DFT results

We ran r²SCAN on SrMg2Cu9 (space group P63/mmc) and found that its bulk resistivity times mean free path along the axis where the product is largest is 20.6 ×10⁻¹⁶ Ω m².
We ran r2SCAN+rVV10 on Cs4GeSe4 (space group P4_2/nmc, no. 137) and found that its V/N is 40.0 Å^3/atom.
We ran r2SCAN+U+rVV10 on K4MnBr6 (space group R-3c, no. 167) and found that its bulk modulus B0 is 19 GPa.
We ran r²SCAN on CsCl-type LiTl and found that its R(450 nm) is 93 %, its R(550 nm) is 94 %, its R(633 nm) is 94 % and its R(650 nm) is 94 %.